First-principles data

Compound & System & Functional & Remark & Electron energy E_max at peak ionization cross section [eV] \\
\hline
gaseous CHF=CF & name: 1,2-difluorovinyl radical & binary-encounter-Bethe (BEB) theory on Hartree-Fock orbitals with an ωB97M-V threshold & not checked against measurements & 104 \\
gaseous Hhfac & name: hexafluoroacetylacetone (enol) & binary-encounter-Bethe (BEB) theory on Hartree-Fock orbitals with an ωB97M-V threshold & not checked against measurements & 114 \\
gaseous SnS2 & name: tin disulfide & binary-encounter-Bethe (BEB) theory on Hartree-Fock orbitals with an ωB97M-V threshold & not checked against measurements & 56 \\
gaseous OPh & name: phenoxyl radical & binary-encounter-Bethe (BEB) theory on Hartree-Fock orbitals with an ωB97M-V threshold & not checked against measurements & 82 \\
gaseous CH2FCHF & name: 1,2-difluoroethyl radical & binary-encounter-Bethe (BEB) theory on Hartree-Fock orbitals with an ωB97M-V threshold & not checked against measurements & 102 \\
gaseous n-C6H14 & name: hexane & binary-encounter-Bethe (BEB) theory on Hartree-Fock orbitals with an ωB97M-V threshold & not checked against measurements & 75 \\
gaseous NEtMe & name: ethylmethylaminyl radical & binary-encounter-Bethe (BEB) theory on Hartree-Fock orbitals with an ωB97M-V threshold & not checked against measurements & 78 \\
gaseous CH3CHFCH3 & name: 2-fluoropropane & binary-encounter-Bethe (BEB) theory on Hartree-Fock orbitals with an ωB97M-V threshold & not checked against measurements; its ionization threshold is unsure & 87 \\
gaseous SiH2FCl & name: chlorofluorosilane & binary-encounter-Bethe (BEB) theory on Hartree-Fock orbitals with an ωB97M-V threshold & not checked against measurements & 79 \\
gaseous 1,4-C6H4(NH2)2 & name: 1,4-diaminobenzene & binary-encounter-Bethe (BEB) theory on Hartree-Fock orbitals with an ωB97M-V threshold & not checked against measurements & 76 \\
gaseous CF3COF & name: trifluoroacetyl fluoride & binary-encounter-Bethe (BEB) theory on Hartree-Fock orbitals with an ωB97M-V threshold & not checked against measurements & 124 \\
gaseous EtCOMe & name: 2-butanone & binary-encounter-Bethe (BEB) theory on Hartree-Fock orbitals with an ωB97M-V threshold & not checked against measurements & 82 \\
gaseous Si2H5(NiPr2) & name: (diisopropylamino)disilane & binary-encounter-Bethe (BEB) theory on Hartree-Fock orbitals with an ωB97M-V threshold & not checked against measurements & 72 \\
gaseous S3 & name: trisulfur & binary-encounter-Bethe (BEB) theory on Hartree-Fock orbitals with an ωB97M-V threshold & not checked against measurements & 62 \\
gaseous CH2=CF & name: 1-fluorovinyl radical & binary-encounter-Bethe (BEB) theory on Hartree-Fock orbitals with an ωB97M-V threshold & not checked against measurements; its ionization threshold is unsure & 90 \\
gaseous HCN & name: hydrogen cyanide & binary-encounter-Bethe (BEB) theory on Hartree-Fock orbitals with an ωB97M-V threshold & not checked against measurements & 84 \\
gaseous c-C4H2F6 & name: 1,1,2,2,3,3-hexafluorocyclobutane & binary-encounter-Bethe (BEB) theory on Hartree-Fock orbitals with an ωB97M-V threshold & not checked against measurements; its ionization threshold is unsure & 118 \\
gaseous CF3CH2CHF2 & name: 1,1,1,3,3-pentafluoropropane & binary-encounter-Bethe (BEB) theory on Hartree-Fock orbitals with an ωB97M-V threshold & not checked against measurements; its ionization threshold is unsure & 116 \\
gaseous 4-NCC6H4NH2 & name: 4-aminobenzonitrile & binary-encounter-Bethe (BEB) theory on Hartree-Fock orbitals with an ωB97M-V threshold & not checked against measurements & 79 \\
gaseous CH3CCl3 & name: 1,1,1-trichloroethane & binary-encounter-Bethe (BEB) theory on Hartree-Fock orbitals with an ωB97M-V threshold & not checked against measurements & 74 \\
gaseous SnH3 & name: tin trihydride & binary-encounter-Bethe (BEB) theory on Hartree-Fock orbitals with an ωB97M-V threshold & not checked against measurements & 52 \\
gaseous EtSH & name: ethanethiol & binary-encounter-Bethe (BEB) theory on Hartree-Fock orbitals with an ωB97M-V threshold & not checked against measurements & 69 \\
gaseous SiH2Cl & name: chlorosilyl radical & binary-encounter-Bethe (BEB) theory on Hartree-Fock orbitals with an ωB97M-V threshold & not checked against measurements & 63 \\
gaseous dmae & name: 2-dimethylaminoethoxyl radical & binary-encounter-Bethe (BEB) theory on Hartree-Fock orbitals with an ωB97M-V threshold & not checked against measurements & 82 \\